| compound | symmetry | system | method | lattice thermal conductivity at 300 K, averaged over x, y and z [W m-1 K-1] | average lattice thermal conductivity of the isotopically pure crystal at 300 K [W m-1 K-1] | experimental value |
|---|---|---|---|---|---|---|
| AlN | F-43m | at 1.5 GPa | DFT (r2SCAN) | 322.4 | 323.0 | AlN (phase not stated) at ambient pressure: thermal conductivity 180 W/(m K) (ceramic, sintered with 8% Y2O3, yttrium aluminate second phase) |